Computed values

r2SCAN on PBEsol geometries run on Cu2Al3 (P-3m1), randomly placed Al vacancies, 6.0 per 100 lattice sites, or 10% of the Al sites finished: rough share of the projected density of states at the Fermi level (on Al) = 32 %, rough share of the projected density of states at the Fermi level (on Cu) = 68 %
r2SCAN on PBEsol geometries run on cubic Ta (Im-3m, #229), randomly distributed substitutional Mo on Ta sites, concentration of 3.0 per 100 host sites finished: rough share of the projected density of states at the Fermi level (on Ta) = 98 %, rough share of the projected density of states at the Fermi level (on Mo) = 2 %
r2SCAN on PBEsol geometries run on cubic Rh (Fm-3m, #225), randomly distributed substitutional Br on Rh sites, concentration of 2.9 per 100 host sites finished: rough share of the projected density of states at the Fermi level (on Rh) = 99 %, rough share of the projected density of states at the Fermi level (on Br) = 1 %
r2SCAN on PBEsol geometries run on cubic W (Im-3m, #229), randomly distributed substitutional Ni on W sites, concentration of 3.0 per 100 host sites finished: rough share of the projected density of states at the Fermi level (on W) = 92 %, rough share of the projected density of states at the Fermi level (on Ni) = 8 %
r2SCAN on PBEsol geometries run on Ru (P63/mmc), randomly placed Nb atoms on Ru sites, 12.0 per 100 lattice sites finished: rough share of the projected density of states at the Fermi level (on Ru) = 90 %, rough share of the projected density of states at the Fermi level (on Nb) = 10 %
r2SCAN on PBEsol geometries run on cubic Mo (Im-3m, #229), randomly distributed substitutional Zn on Mo sites, concentration of 12.0 per 100 host sites finished: rough share of the projected density of states at the Fermi level (on Mo) = 97 %, rough share of the projected density of states at the Fermi level (on Zn) = 3 %
r2SCAN on PBEsol geometries run on orthorhombic TiSi2 (Fddd, #70), randomly distributed substitutional Ru on Ti sites, c = 11.9/100 per lattice site, or 36% relative to Ti sites only finished: rough share of the projected density of states at the Fermi level (on Ti) = 51 %, rough share of the projected density of states at the Fermi level (on Si) = 17 %, rough share of the projected density of states at the Fermi level (on Ru) = 32 %
r2SCAN on PBEsol geometries run on tetragonal CuAl2 (I4/mcm, #140), randomly distributed substitutional Rh on Cu sites, c = 11.9/100 per lattice site, or 36% relative to Cu sites only finished: rough share of the projected density of states at the Fermi level (on Cu) = 29 %, rough share of the projected density of states at the Fermi level (on Al) = 38 %, rough share of the projected density of states at the Fermi level (on Rh) = 33 %
r2SCAN on PBEsol geometries run on cubic CoSi2 (Fm-3m, #225), randomly distributed substitutional Ni on Co sites, c = 5.8/100 per lattice site, or 17% relative to Co sites only finished: rough share of the projected density of states at the Fermi level (on Co) = 68 %, rough share of the projected density of states at the Fermi level (on Si) = 23 %, rough share of the projected density of states at the Fermi level (on Ni) = 9 %
r2SCAN on PBEsol geometries run on cubic HfN (Fm-3m, #225), randomly distributed substitutional Ta on Hf sites, c = 12.0/100 per lattice site, or 24% relative to Hf sites only finished: rough share of the projected density of states at the Fermi level (on Hf) = 49 %, rough share of the projected density of states at the Fermi level (on N) = 17 %, rough share of the projected density of states at the Fermi level (on Ta) = 34 %
r2SCAN on PBEsol geometries run on Ir (Fm-3m), randomly placed F atoms on Ir sites, 12.0 per 100 lattice sites (remark: the lattice partly rebuilt itself on relaxing) finished: rough share of the projected density of states at the Fermi level (on Ir) = 98 %, rough share of the projected density of states at the Fermi level (on F) = 2 %
r2SCAN on PBEsol geometries run on cubic Cu (Fm-3m, #225), randomly distributed substitutional As on Cu sites, concentration of 2.9 per 100 host sites finished: rough share of the projected density of states at the Fermi level (on Cu) = 97 %, rough share of the projected density of states at the Fermi level (on As) = 3 %